Calculated properties

HSE06 (partly with r2SCAN force constants) + T-matrix and Boltzmann transport run on ZnInGaO4 (R3m), vacancy on Ga's site, ordered model, charge -3, no free-carrier scattering, 1e20 defects/cm³ (remark: the same calculation in r2SCAN missed its lab check on dopants that give free carriers; the defect's scattering is probably a little low; the real, disordered material conducts heat much less well; a lower structure may have been missed; this charge state may not be the stable one) finished: mode-averaged phonon-defect scattering rate at ν = 0.5 THz = 0.12 ns⁻¹, mode-averaged phonon-defect scattering rate at ν = 1 THz = 1.9 ns⁻¹, mode-averaged phonon-defect scattering rate at ν = 1.5 THz = 11 ns⁻¹, mode-averaged phonon-defect scattering rate at ν = 2 THz = 55 ns⁻¹